Computed values

GGA-PBEsol run on α-cristobalite SiO2(101) with 4.9 single silanols per nm², band of the antisymmetric N-C stretch of CH3 bonded to N (mixed with the rock of CH3 bonded to N; the 2nd highest in wavenumber of 3 such; one mode per cell) at the reacting site after the step Hf-O-H* + SiH(NMe2)3 → Hf-O-SiH(NMe2)2* + HNMe2 (earlier: HfCl4 binds at O-H and loses Cl as HCl, then H2O replaces the grafted group's Cl with OH, releasing HCl (three times)), 1.6 nm² cell (remark: not checked against measurements; the product may have lower forms) finished: IR intensity per cell from the dynamic dipole normal to the surface = 13 km/mol